{"compound": "MgP4", "space_group": "P21/c", "method": "r2SCAN+rVV10", "remark": "without LO-TO splitting", "highest-frequency Γ mode without LO–TO splitting [1/cm]": 492}
{"compound": "CaIn7Sn", "space_group": "Fmm2", "method": "r2SCAN meta-GGA", "magnetic moment per atom [μ_B/atom]": 0.00}
{"compound": "CO3Sr", "space_group": "Ama2", "experiment": "CO3Sr (Pnma): density 3.7 g/cm³ (288 to 298 K)", "method": "r2SCAN meta-GGA", "density [g/cm³]": 3.50, "cohesive energy (E_coh) [eV atom⁻¹]": 5.97}
{"compound": "BaLiP", "space_group": "P63/mmc", "method": "r2SCAN+rVV10", "electron effective mass for density of states calculations [mₑ]": 1.29, "lightest principal electron mass [mₑ]": 0.40, "heaviest principal electron mass [mₑ]": 0.61, "vertical energy gap from the conduction band edge to the next band up [eV]": 0.32, "hole density-of-states effective mass [mₑ]": 0.80, "lowest hole effective mass in any crystal direction [mₑ]": 0.51}
{"compound": "CsGe2Br5", "space_group": "Cm", "method": "an optimally tuned hybrid (PBE-based, with a spin-orbit correction)", "calculated E_g,dir − E_g,fund (OT hybrid functional) [eV]": 0.00}
{"compound": "KGaSe2", "space_group": "I4/mcm", "method": "HSE06, on the structure from r2SCAN+rVV10, of the electrons alone, at long wavelengths", "n_HSE06": 2.257, "HSE06 birefringence": 0.314}
{"compound": "BaRh4Sn12", "space_group": "Im-3", "method": "r2SCAN meta-GGA", "magnetic moment per atom [μ_B/atom]": 0.00}
{"compound": "Ga2Mg2Se5", "space_group": "P-3m1", "method": "HSE06 hybrid DFT", "calculated smallest direct gap [eV]": 1.38}
{"compound": "Cl2S3", "space_group": "C2", "method": "r2SCAN+rVV10", "density [g/cm³]": 2.01, "energy relative to the most stable decomposition products [meV/atom]": 53, "cohesive energy (E_coh) [eV atom⁻¹]": 2.53}
{"compound": "Au2S", "space_group": "Pn-3m", "system": "temperature: 300, carriers: holes, doping: 19", "method": "r2SCAN's bands with HSE06's correction to the gap (with spin-orbit coupling)", "calculated band gap with SOC [eV]": 2.37}
{"compound": "Ga2SiF6", "space_group": "Fm-3m", "method": "r2SCAN+rVV10", "enthalpy of formation [eV atom⁻¹]": -2.63}
{"compound": "B2O10P2Th", "space_group": "Cc", "method": "r2SCAN meta-GGA", "magnetic moment per atom [μ_B/atom]": 0.00}
{"compound": "AlB2-type LuSi2", "method": "r2SCAN+rVV10", "enthalpy of formation [eV atom⁻¹]": -0.46}
{"compound": "LaO6TaTh", "space_group": "P321", "method": "r2SCAN meta-GGA", "enthalpy of formation [eV atom⁻¹]": -3.70}
{"compound": "HfO6TaY", "space_group": "P21/c", "method": "a calculation of effective masses (r2SCAN on HSE06's structure, without spin-orbit coupling)", "abs(E_v↑ − E_v↓) [eV]": 0.00}
{"compound": "Cs2PoBr6", "space_group": "Fm-3m", "method": "r2SCAN+rVV10", "calculated electronic band gap [eV]": 2.74}
{"compound": "PbFCl-type BrCaH", "method": "G0W0 with spin-orbit coupling", "calculated electronic band gap [eV]": 6.58}
{"compound": "CsNbO8P2", "space_group": "C2/m", "method": "r2SCAN meta-GGA", "enthalpy of formation [eV atom⁻¹]": -2.62}
{"compound": "KLaBi2O6", "space_group": "R3", "method": "HSE06 hybrid DFT", "calculated smallest direct gap [eV]": 1.63}
{"compound": "Na3BaCaN", "space_group": "P3m1", "method": "phonons alone in r2SCAN, at 300 K", "r2SCAN electron mean free path at 300 K [nm]": 22.4}
{"compound": "(HF)3(NF3)", "space_group": "P1", "method": "r2SCAN+D3", "magnetic moment per atom [μ_B/atom]": 0.00}
{"compound": "LiMgGe", "space_group": "F-43m", "method": "r2SCAN meta-GGA", "E_p,mid/E_p,max of the three principal plasma energies": 1}
{"compound": "As2S3", "space_group": "P21", "experiment": "As2S3 (amorphous): optical gap 2.34 eV (optical absorption)", "method": "HSE06 hybrid DFT", "calculated electronic band gap [eV]": 2.56}
{"compound": "Os2O5Cl2", "space_group": "I4/mmm", "method": "r2SCAN, for the best-conducting or the mean polarisation", "lowest plasmon energy ħω_p (highest-conductivity or averaged polarization) [eV]": 1.73}